Computed values

Within LAK on r2SCAN geometries, a Zn atom (bonded to 4 O; 3.43 Å from the defect) at interstitial H (charge +1; as a hydroxyl; nearest metals Ga at 2.5 Å, In at 2.7 Å, In at 2.7 Å, In at 2.8 Å and Zn at 3.1 Å) in amorphous InGaZnO4 of low density (5.53 g/cm³) (remark: such values missed their lab check; a learned potential made the glass) is found to have a C_Q(⁶⁷Zn) of 25.3 MHz.
Within r2SCAN+rVV10, atomic Cl adsorbed on bare monoclinic ZrO2(-111) (areal density of adsorbates: 0.75 nm⁻²) is found to have a shortest Cl-Zr bond length between adsorbate and surface of 2.57 angstrom.
Within ωB97M-V//ωB97X-D3(BJ), the gas-phase reaction MgClBr⁻ → MgCl + Br⁻ (remark: not checked against measurements) is found to have a 0 K dissociation energy of 1.88 eV.
Within r2SCAN+rVV10, AlMe3 adsorbed on fluorinated bixbyite Y2O3(111), with 3.1 bridging F per nm² (adsorbed as the whole molecule, 0.52 per square nanometre) is found to have an adsorbate net charge from Bader analysis of 0.03 e and a ΔE_vac on adsorption of 0.27 eV.
Br atom transfer from adsorbed SiBr2CH3 to the Si-terminated NbSi2(10-12) surface, leaving SiBrCH3* was studied in rev-vdW-DF2 (remark: not checked against measurements), where its reaction energy relative to isolated adsorbed species, without coadsorbate interactions equals -0.42 eV.
Within ωB97M-V//ωB97X-D3(BJ), dissociative electron ionisation of an isolated SF2Br molecule into SF2⁺, atomic bromine and 2 outgoing electrons (remark: not checked against measurements) is found to have a thermodynamic threshold energy at 0 K of 10.42 eV.
Within transition-state theory on rev-vdW-DF2//r2SCAN+rVV10, the reaction [C2H6N]* + Ru(C6H6)(chd) → [C2H6N]Ru(C6H6)* + chd (Ru(C6H6)(chd) = (benzene)(1,3-cyclohexadiene)ruthenium) at a full inhibitor layer of bis(dimethylamino)dimethylsilane (bound by SiMe2(NMe2)2 → SiC4H12N* + C2H6N*; 1.1 per nm²) on bare (100) face of TiN (1.78 nm² surface unit cell, gas-phase pressure of 10 Pa) (remark: not checked against measurements; from a constrained structure, not a true saddle; its electronic state is in doubt; the true top may be higher; with estimated vibrations) is found to have a log10 of the rate constant from the adsorbed state in s⁻¹ at 250 °C of -12.6.
O on N's site next to interstitial F in wurtzite GaN (P63mc) (charge +1, spin 1/2, about C1 symmetry, nucleus: Ga with 4 N at 1.94 to 1.95 Å, 1.95 Å from the atom with the most spin) was studied in DFT-HSE06 (remark: this charge is never the stable one; the isotropic part lacks core polarization), where its A_iso(⁶⁹Ga) equals -76.7 MHz and its Ga-69 dipolar hyperfine constant A_dip (A∥ = A_iso + 2A_dip) equals -1.89 MHz.
Within DFT-r2SCAN, an O atom (bonded to 1 In and 3 Zn; 3.07 Å from the defect) at an O vacancy (charge 0; the missing O was bonded to 1 In and 2 Ga; nearest metals Ga at 1.5 Å, Ga at 1.6 Å, In at 2.3 Å, Zn at 3.1 Å and Ga at 3.4 Å) in amorphous In-Ga-Zn oxide (In:Ga:Zn = 1:1:2) (remark: not checked against measurements; a learned potential made the glass; with the core hole its sign may differ) is found to have an initial-state ΔBE(O 1s) vs. the O mean in the defect-free film of 0.18 eV and an O 1s binding energy shift in the initial-state approximation, relative to the same atom without the defect of 0.14 eV.
Within optB88-vdW//rev-vdW-DF2, epsilon-H2Hf (remark: not checked against measurements) is found to have a formation enthalpy of -0.5 eV atom⁻¹. As measured, it has a formation enthalpy of -0.459 eV/atom (298 K).
Within PBEsol on r2SCAN geometries, a single added Al atom in borophosphosilicate glass of composition B:P:Si = 3:2:14 (q = +3, EF = Eg/2 above the VBM, average of the lowest-energy sites of all cells) (remark: not checked against measurements; the glass is a bond-switching model) is found to have an E_sol (ref. bulk Al) of 2.59 eV and an E_sol vs. isolated Al atom of -1.22 eV.
Within LAK on r2SCAN geometries, a Zn atom (bonded to 4 O at 1.93 to 2.01 Å) (the higher in coupling of 2 such) in amorphous oxide of In and Zn in the atomic ratio 1:5 (sample 1, generated by quenching, no defect introduced) (remark: such values missed their lab check; a learned potential made the glass) is found to have a C_Q(⁶⁷Zn) of 25.4 MHz.
Within B2GP-PLYP-D3(BJ)//ωB97X-D3(BJ), the gas-phase dissociation Ni(dmap)2 → Ni(dmap) + dmap (dmap: 1-dimethylamino-2-propoxo) (remark: not checked against measurements; the double hybrid and the other functionals disagree; spin-contaminated; an electronic state is unsure) is found to have a 0 K bond dissociation energy of 5.38 eV.
Within r2SCAN+rVV10, the band of the antisymmetric deformation of CH3 bonded to N (mixed with the antisymmetric deformation of CH3 bonded to C; 6 modes per cell) at the reacting site after the step N-H* + Hf(NEtMe)4 → N-Hf(NEtMe)3* + HNEtMe on α-cristobalite SiO2(101) surface with 4.9 NH2/nm² (1.6 nm² supercell) (remark: such values missed their lab check in r2SCAN+rVV10; one of several forms of this termination; the product may have lower forms) is found to have an intensity-weighted average harmonic wavenumber of 1480 1/cm and a harmonic frequency with H replaced by D of 1062 1/cm.
The reaction HfCl4 → HfCl3* + Cl* at a full inhibitor layer of butanethiol (bound by BuSH + OH* → C4H9S* + H2O; 3.3 per nm²) on a-HfO2 slab with 6.7 surface OH per nm² (1.19 nm² surface unit cell, gas-phase pressure of 10 Pa) was studied in transition-state theory on r2SCAN+rVV10 (remark: not checked against measurements; an unconfirmed saddle; one patch of a glass that a learned potential made; the product can fall back, so it assumes a further step that takes 1 s; with estimated vibrations), where its base-10 logarithm of the per-site net rate in s⁻¹ at 150 °C, assuming no competing reactions equals -7.8, its base-10 logarithm of the per-site net rate in s⁻¹ at 250 °C, assuming no competing reactions equals -6.3 and its base-10 logarithm of the per-site net rate in s⁻¹ at 350 °C, assuming no competing reactions equals -7.1.
Within DFT-HSE06, an As-for-Al substitution (AsAl) in w-AlN (charge -3, spin 1/2, about C1 symmetry, nucleus: As with 1 N at 2.01 Å and 2 Al at 2.52 to 2.58 Å, part of the defect and with the most spin) (remark: this charge is never the stable one) is found to have a quadrupole coupling constant e²qQ/h of ⁷⁵As of -331 MHz, a nuclear quadrupole coupling asymmetry η of 0.79, a Voronoi spin population of the atom of 0.460 electrons, a s-orbital spin population in the atom's PAW sphere of 0.009 electrons, a PAW-sphere p spin population of the atom of 0.270 electrons and a Nd↑ − Nd↓ in the atom's PAW sphere of 0.007 electrons.
An O atom (in C5MoO5; bonded to C; one of 5 alike) of the adsorbed product of the step Mo(CO)6 → Mo(CO)5* + CO* on pristine Cu(111) (adsorbed at an areal density of 1.14/nm²) was studied in RPBE ΔSCF on r2SCAN+rVV10 geometries (remark: not checked against measurements; the product may have lower forms), where its O 1s binding energy plus the adsorbate-free surface's work function, minus the 1s binding energy of O bonded to C in gaseous hexacarbonylmolybdenum equals -2.65 eV.
Sc on Ti's site in alpha-Ti (P63/mmc) was studied in DFT-r2SCAN (remark: the same calculation in PBEsol missed its lab check), where its P_min, lowest principal value of the elastic dipole tensor Pij (P > 0 for expansion) equals 3.3 eV, its P2, elastic dipole tensor eigenvalue with P1 ≤ P2 ≤ P3 (positive for expansion) equals 4.5 eV and its largest principal value of the elastic dipole tensor (positive for lattice expansion) equals 4.5 eV.
Within HSE06-D3(BJ)//r2SCAN+rVV10, the reaction O-H* + SnMe4 → O-SnMe3* + CH4 (first ligand exchange) on hydroxylated bixbyite In2O3(111) with 3.4×10¹⁴ cm⁻² bridging OH groups (surface cell area 1.78 nm²) (remark: r2SCAN+rVV10 missed its lab check on barriers) is found to have an activation barrier relative to the adsorbed state of 1.06 eV, a saddle-point energy relative to the separated reactants of 0.23 eV, a barrier for the back reaction of the adsorbed products of 1.32 eV and a ΔE‡_overall, largest rise from any state to a subsequent one, desorption step included of 1.06 eV.
Within DFT-HSE06, Hf0.5Zr0.5O2, tetragonal, S.G. P42/nmc, 25% of cation sites occupied by Ce (no applied stress, one SQS realization with cell contents Hf12Zr12Ce8O64) (remark: not checked against measurements; the tetragonal cell is distorted, and is tetragonal only on average) is found to have a calculated band-gap energy (counting any defect levels) of 3.9 eV.
Within RPBE at r2SCAN's lattice, the complex formed by a C-for-O substitution and a C-for-Al substitution (CO–CAl) in corundum (Al2O3) (charge -3, C1 symmetry, local vibrational mode: the only one, mainly a stretch of C-C) (remark: its lab check passed, but had no case like this) is found to have a harmonic frequency of 1864 1/cm.
interstitial H near the interface of amorphous SiO2 on amorphous InGaZnO4 (1.9 Å into the amorphous InGaZnO4 from interface 2, bonded to 1 O at charge +1, bonded to 1 O at charge -1) was studied in DFT-HSE06 (remark: one site in one model), where its M_tot (spin) for charge state +1 equals 0.00 μ_B, its length of the shortest bond formed by the H atom, with O, charge state +1 equals 0.985 angstrom and its IAO partial charge on H (charge state +1) equals 0.39 e.
A C interstitial defect (C_{i}) in zinc-blende AlP was studied in DD-RSH-CAM (remark: a lower state may be missing; a charge may not be stable; this method missed its lab check), where its charge-state transition level (1−/2−) referenced to the VBM equals 2.29 eV and its charge-state transition level (1−/2−) under the CBM equals 0.20 eV.
Within r2SCAN+rVV10, the reaction [C4H8O3P]H* + RuO4 → [C4H8O3P]ORuO2(OH)* at a full inhibitor layer of butylphosphonic acid (bound by BuPO3H2 → PC4H10O3* + ½ H2; 5.7 per nm²) on bare Ru(0001) (1.57 nm² cell) (remark: the reference layer relaxed to a lower form) is found to have a Bader partial charge on the reacting C atom in the transition-state structure of -0.12 e and a Bader partial charge on the reacting H atom in the transition-state structure of 0.48 e.
Within DFT-r2SCAN, an O atom (neighbours Zn at 1.96 Å (which has 4 O), In at 2.10 Å (6 O), In at 2.12 Å (5 O), In at 2.30 Å (6 O)) in amorphous indium gallium zinc oxide with an atomic ratio of In:Ga:Zn = 2:1:1 (sample 4, generated by quenching, no defect introduced) (remark: not checked against measurements; a learned potential made the glass) is found to have an initial-state ΔBE(O 1s) vs. the O mean in the defect-free film of -0.26 eV.
Within optB88-vdW//rev-vdW-DF2, the reaction Ir(acac)(CO)2(g) + 3/2 O2(g) → Ir(s) + 7 CO(g) + 7/2 H2(g) (acac: acetylacetonate) (remark: this method missed its lab check, putting depositions too far uphill) is found to have a ΔE_rxn (electronic) of 1.95 eV, a reaction free energy at 200 °C with each gas at 1 bar of -4.57 eV, a reaction free energy at 300 °C with each gas at 1 bar of -5.70 eV and a reaction free energy at 400 °C with each gas at 1 bar of -6.84 eV.
Within RPBE ΔSCF on r2SCAN+rVV10 geometries, an F atom (bonded to C; one of 3 alike) of intact adsorbed CF3COOH on clean CoSi2(111) surface with Si–Co–Si trilayer termination (adsorbed at an areal density of 0.91/nm²) (remark: its lab check passed, but had no case like this; at best metastable, as a reacted form is lower) is found to have a BE(F 1s) relative to the Fermi edge with single-line experimental calibration of 687.79 eV.
Within r2SCAN ΔSCF, a Zn atom (neighbours O at 1.91, 1.94, 2.00 and 2.03 Å; nearest metal Ga at 2.90 Å; 2.27 Å from the defect) at an O vacancy (charge +2; the missing O was bonded to 1 In and 2 Zn; nearest metals Zn at 2.2 Å, Zn at 2.3 Å, In at 2.4 Å, Zn at 3.1 Å and In at 3.1 Å) in amorphous indium gallium zinc oxide with an atomic ratio of In:Ga:Zn = 2:1:3 (remark: not checked against measurements; a learned potential made the glass; without the cell's charged background, about 0.2 eV higher per unit of positive charge) is found to have a Zn 2p core-level binding energy shift relative to the Zn average in the defect-free film of 0.13 eV.
Within r2SCAN+rVV10, planar-constrained hexagonal h-GaN with 8.33% of the cations replaced by Ca and 8.33% by Zr (no applied stress, one SQS realization with cell contents Ga40Ca4Zr4N48) is found to have an average QTAIM atomic charge of Ga of 1.67 e, an average QTAIM atomic charge of Ca of 1.42 e, an average QTAIM atomic charge of Zr of 2.33 e and an average QTAIM atomic charge of N of -1.71 e.
Within ωB97M-V//ωB97X-D3(BJ), the gas-phase dissociation Cu(allyl)2⁺ → Cu(allyl)⁺ + allyl (remark: not checked against measurements) is found to have a 0 K dissociation energy of 2.80 eV.
the gas-phase dissociative ionization e⁻ + HfCl3(NHtBu) → HfCl2(NHtBu) + Cl⁺ + 2 e⁻ was studied in ωB97M-V//ωB97X-D3(BJ) (remark: not checked against measurements), where its thermodynamic threshold energy at 0 K equals 18.33 eV.
gaseous SbClBr2 (name: dibromochloroantimony) was studied in ωB97M-V//ωB97X-D3(BJ), where its cation energy change on optimisation from the neutral molecule's geometry equals -0.23 eV and its energy change of the anion on relaxation from the neutral geometry equals -1.55 eV.